Calculated properties

According to r2SCAN+rVV10, Lu2SrS4 [Cmcm] has a shear elastic modulus of 40 GPa and a tensile modulus of 102 GPa.
According to DFT (r2SCAN), PtFe2 [I4/mmm] has a shear elastic modulus of 38 GPa and a tensile modulus of 107 GPa.
According to DFT (r2SCAN), PdNb [Pnma] has a shear elastic modulus of 69 GPa and a tensile modulus of 184 GPa.
According to DFT (r2SCAN), Al5Ga3O12 [R3] has a shear elastic modulus of 139 GPa and a tensile modulus of 351 GPa.